{"formula": "S out-diffusion at the Al-terminated θ-CuAl2(001) surface", "case": "1.4 S atoms/nm², from its most stable site 2.15 to 5 Å deep to that on the surface", "xc": "r2SCAN+rVV10 on rescaled rev-vdW-DF2 geometries", "remark": "not checked against measurements", "overall barrier (without zero-point energy) [eV]": 0.63}
{"formula": "gas-phase dissociative electron attachment e⁻ + InCl(NMe2)2 → InCl(NMe2)⁻ + NMe2", "xc": "ωB97M-V//ωB97X-D3(BJ)", "remark": "not checked against measurements", "thermochemical threshold energy at 0 K [eV]": -0.32}
{"formula": "amorphous In-Ga-Zn oxide (In:Ga:Zn = 1:2:1)", "case": "In atom (neighbours O at 2.08, 2.13, 2.14, 2.18 and 2.20 Å; H at 2.09 Å; nearest metal Ga at 2.91 Å; 2.09 Å from the defect) at an O vacancy holding two H (charge +1; as H2; the missing O was bonded to 2 In, 1 Ga and 1 Zn; nearest metals Zn at 2.3 Å, In at 2.3 Å, In at 2.5 Å, Ga at 2.5 Å and In at 3.3 Å)", "xc": "DFT (r2SCAN)", "remark": "not checked against measurements; a learned potential made the glass; this method's Ga and In couplings were 30 to 70% too small in two measured radicals; the isotropic part lacks core polarization; this form is never the stable one in HSE06", "isotropic ¹¹⁵In hyperfine coupling [MHz]": 424, "principal ¹¹⁵In hyperfine value (smallest in size) [MHz]": 392, "principal ¹¹⁵In hyperfine value (middle in size) [MHz]": 395, "principal ¹¹⁵In hyperfine value (largest in size) [MHz]": 486}
{"formula": "AlN(0001), with NH2 on three in four of the top Al atoms and NH3 on the rest, carrying the product of N-H* + Ru(EtCp)2 → N-Ru(EtCp)* + EtCpH", "case": "reaction Ru(EtCp)* + H2 → RuH* + EtCpH, 1.00 nm² cell", "xc": "r2SCAN+rVV10", "remark": "not checked against measurements; a structure isn't fully relaxed; the polar slab has an unscreened field; the precursor's own reaction is doubtful; the reference surface relaxed to a lower form", "reaction energy (from the separated reactants to the separated products) [eV]": 3.51, "desorption energy of the gaseous product [eV]": 2.55}